Simulation summary

- magnesium plumbide (Mg<sub>2</sub>Pb) [Fm-3m], under uniaxial strain of +3% in the [001] direction: r2SCAN strain energy 5.028 meV per atom, tension-positive uniaxial stress 1.985 GPa
- alpha-magnesium antimonide, under biaxial strain of -2.25% in the (0001) plane: LDA strain energy 9.140 meV per atom, mean biaxial stress (tension positive) -2.683 GPa
- ZnSiO3 [Imm2], -3% uniaxial strain along [010], other dimensions held: PET-OMAD-S (machine-learned potential) strain energy 8.738 meV per atom, tension-positive uniaxial stress -11.04 GPa
- Sn2Ge3Si3 [Cm], +1.6% uniaxial strain along [001], other dimensions held: r2SCAN+rVV10 strain energy 2.295 meV per atom, tension-positive uniaxial stress 1.968 GPa
- Ru<sub>2</sub>Rh<sub>3</sub>CoAl<sub>6</sub> [Pmmm], -3% strain along [001], no Poisson relaxation: MACE-MPA-0 (machine-learned potential) strain energy 14.39 meV per atom, tension-positive uniaxial stress -12.01 GPa
- ordered GaP<sub>0.2</sub>As<sub>0.8</sub> [I-4], under biaxial strain of +0.75% in the (001) plane: PBE strain energy 0.877 meV per atom, mean biaxial stress (tension positive) 0.816 GPa
- SrMg<sub>2</sub>N<sub>2</sub> [P-3m1], under biaxial strain of -1.2% in the (0001) plane: PBE strain energy 2.901 meV per atom, mean biaxial stress (tension positive) -2.612 GPa
- BaSrHf2O6 [Pmm2], +3% biaxial strain in the (100) plane: PBE strain energy 24.24 meV per atom
- Ti<sub>2</sub>Mo<sub>2</sub>C<sub>3</sub> [R3m], under biaxial strain of -1% in the (0001) plane: PET-OMat-S (machine-learned potential) strain energy 3.207 meV per atom, mean biaxial stress (tension positive) -4.750 GPa
- MgSiN2 [R3m], +3% biaxial strain in the (0001) plane: PBE strain energy 21.53 meV per atom, mean biaxial stress (tension positive) 9.929 GPa
- ordered Sn<sub>0.2</sub>Si<sub>0.8</sub>C [P3m1], under biaxial strain of +0.75% in the (0001) plane: GFN1-xTB (tight binding) strain energy 1.973 meV per atom, mean biaxial stress (tension positive) 3.580 GPa
- Bi<sub>6</sub>TeSe<sub>5</sub> [P3m1], under biaxial strain of -1.5% in the (0001) plane: PBE+D3 strain energy 3.354 meV per atom, mean biaxial stress (tension positive) -1.172 GPa